Computed values

ZrCr₃N₄ (Cmmm) by CHGNet 0.3.0 (machine-learned potential) => volume per atom 9.7 Å3/atom
1T-SnSSe, -0.75% (0001) biaxial strain by PBE+D3(BJ) => out-of-plane strain ε_⊥ for the (0001) orientation 0.700 %